{"formula": "amorphous 3:1:2 indium-gallium-zinc oxide", "case": "O atom (bonded to 1 In, 1 Ga and 2 Zn; 3.50 Å from the defect) at interstitial H (charge -1; as a hydroxyl; nearest metals Zn at 2.5 Å, Ga at 2.6 Å, Zn at 2.6 Å, Zn at 2.6 Å and In at 2.7 Å)", "xc": "DFT (r2SCAN)", "remark": "such values missed their lab check; a learned potential made the glass; it may ionize in a larger cell; metals trap two of the electrons, and in HSE06 such forms are almost never as stable as charge +1; includes a lasting rearrangement of the glass", "¹⁷O quadrupole coupling constant (C_Q) [MHz]": -3.42, "EFG tensor asymmetry": 0.33}
{"formula": "InGaZnO₄ (amorphous, 6.9 surface OH per nm²)", "case": "Cl atom (in Cl3HOTa; bonded to Ta; accepting an H bond from O; one of 2 alike) of the adsorbed product of the step O-TaCl4* + H2O → O-TaCl3(OH)* + HCl (earlier: TaCl5 binds at O-H and loses Cl as HCl), θ = 0.86 nm⁻²", "xc": "r2SCAN+rVV10", "remark": "one small patch, and a learned potential made the glass; the surface is metastable, as it has a lower form; the product may have lower forms", "Cl-Ta bond distance [Å]": 2.47, "d(H···A) of the H-bond accepted from O [Å]": 2.17, "vertical position with respect to the top non-H surface atom prior to adsorption [Å]": 1.1}